Computed values

At the ωB97M-V//ωB97X-D3(BJ) level, the gas-phase dissociation InMe2Cl → InMe2 + Cl (remark: not checked against measurements) shows an energy required to break the bond at T = 0 K of 4.36 eV.
At the ωB97M-V//ωB97X-D3(BJ) level, the gas-phase dissociation EtCOMe → CH3CH2C(O)CH2 + H (parent molecule: 2-butanone) (remark: not checked against measurements) shows an energy required to break the bond at T = 0 K of 4.07 eV.
At the ωB97M-V//ωB97X-D3(BJ) level, the gas-phase dissociation ReO2(OMe) → ReO2 + OCH3 (remark: not checked against measurements) shows an energy required to break the bond at T = 0 K of 4.82 eV.
At the ωB97M-V//ωB97X-D3(BJ) level, the gas-phase dissociation RuHF → RuF + H (remark: not checked against measurements; a ground state's spin is unsure) shows an energy required to break the bond at T = 0 K of 2.55 eV.
At the CCSD(T)//ωB97X-D3(BJ) level, the gas-phase dissociation WO2Me → W(O)Me + O (remark: not checked against measurements; some of this molecule's thresholds have a large triples correction) shows an energy required to break the bond at T = 0 K of 7.46 eV.
According to ωB97M-V//ωB97X-D3(BJ), the gas-phase dissociation GaMePh → GaPh + CH3 (remark: not checked against measurements) has an energy required to break the bond at T = 0 K of 1.37 eV.
At the ωB97M-V//ωB97X-D3(BJ) level, TiF4 → TiF3 + F (gas phase) (remark: not checked against measurements) shows an energy required to break the bond at T = 0 K of 5.57 eV.
According to r2SCAN-D4//ωB97X-D3(BJ), P(O)H2 → P(O)H + H (gas phase) (remark: not checked against measurements) has an energy required to break the bond at T = 0 K of 2.33 eV.
According to PBE0-D3(BJ)//ωB97X-D3(BJ), the gas-phase dissociation GaMe2(StBu) → GaMe2 + StBu (remark: not checked against measurements) has an energy required to break the bond at T = 0 K of 3.55 eV.
According to ωB97M-V//ωB97X-D3(BJ), the gas-phase dissociation SiH2Ph → SiH2 + Ph (remark: not checked against measurements) has an energy required to break the bond at T = 0 K of 3.15 eV.
According to ωB97M-V//ωB97X-D3(BJ), the gas-phase dissociation Ta(NtBu)Cl → TaCl + NtBu (remark: not checked against measurements; includes a large, rough spin-orbit shift; spin-contaminated; a ground state's spin is unsure) has an energy required to break the bond at T = 0 K of 5.75 eV.
At the ωB97M-V//ωB97X-D3(BJ) level, the gas-phase dissociation toluene → CH2Ph + H (remark: not checked against measurements) shows an energy required to break the bond at T = 0 K of 3.83 eV.
At the PBE0-D3(BJ)//ωB97X-D3(BJ) level, WF2Cl3 → WF2Cl2 + Cl (gas phase) (remark: not checked against measurements) shows an energy required to break the bond at T = 0 K of 3.39 eV.
At the PBE0-D3(BJ)//ωB97X-D3(BJ) level, the reaction GaF2(NH2)(g) → GaF2(g) + NH2(g) (remark: not checked against measurements) shows an energy required to break the bond at T = 0 K of 3.58 eV.
At the r2SCAN-D4//ωB97X-D3(BJ) level, the gas-phase dissociation ZrCl3(OiPr) → ZrCl2(OiPr) + Cl (remark: not checked against measurements) shows an energy required to break the bond at T = 0 K of 5.04 eV.
At the ωB97M-V//ωB97X-D3(BJ) level, the gas-phase dissociation TeH(NMe2) → TeH + NMe2 (remark: not checked against measurements) shows an energy required to break the bond at T = 0 K of 1.61 eV.
At the PBE0-D3(BJ)//ωB97X-D3(BJ) level, the gas-phase dissociation V(NEtMe) → V + NEtMe (remark: not checked against measurements; a ground state's spin is unsure) shows an energy required to break the bond at T = 0 K of 3.27 eV.
According to PBE0-D3(BJ)//ωB97X-D3(BJ), the reaction Mo(NH2)3(g) → Mo(NH2)2(g) + NH2(g) (remark: not checked against measurements) has an energy required to break the bond at T = 0 K of 3.52 eV.
According to CCSD(T)//ωB97X-D3(BJ), IrHCl3 → IrHCl2 + Cl (gas phase) (remark: not checked against measurements) has an energy required to break the bond at T = 0 K of 2.30 eV.
At the PBE0-D3(BJ)//ωB97X-D3(BJ) level, the reaction PH2(NH2)(g) → PH2(g) + NH2(g) (remark: not checked against measurements) shows an energy required to break the bond at T = 0 K of 3.13 eV.
At the PBE0-D3(BJ)//ωB97X-D3(BJ) level, GeCl2(NH2)2 → GeCl(NH2)2 + Cl (gas phase) (remark: not checked against measurements) shows an energy required to break the bond at T = 0 K of 4.05 eV.
At the ωB97M-V//ωB97X-D3(BJ) level, the gas-phase dissociation CH2FCHF2 → CH2FCF2 + H (parent molecule: 1,1,2-trifluoroethane) (remark: not checked against measurements) shows an energy required to break the bond at T = 0 K of 4.28 eV.
At the PBE0-D3(BJ)//ωB97X-D3(BJ) level, PtO3 → PtO2 + O (gas phase) (remark: not checked against measurements) shows an energy required to break the bond at T = 0 K of 2.66 eV.
According to CCSD(T)//ωB97X-D3(BJ), the gas-phase dissociation SiHEt → SiH + C2H5 (remark: not checked against measurements) has an energy required to break the bond at T = 0 K of 2.91 eV.